Q: What does r2SCAN+rVV10 give for a gallium-for-arsenic substitution (Ga_As) in Sb2AsS2 [No. 12] (1 of 6 replaced)?
A: The cell parameter a is 10.95 angstrom, the cell length b is 3.981 angstrom, the c-axis lattice parameter is 12.47 angstrom, the average distance from the dopant site to its 3 nearest neighbors is 2.560 angstrom and the lattice volume change on a per-atom basis is 0.885 %.

Task: estimate the DFT (r2SCAN) result for a zinc-for-aluminum substitution (Zn_Al) (5-fold site) in La2Ag2Al3 [No. 12] (1 of 12 replaced).
Answer: cell parameter a 10.94 angstrom, cell length b 4.618 angstrom, c-axis lattice parameter 6.857 angstrom, average distance from the dopant site to its 5 nearest neighbors 2.716 angstrom and lattice volume change on a per-atom basis -0.247 %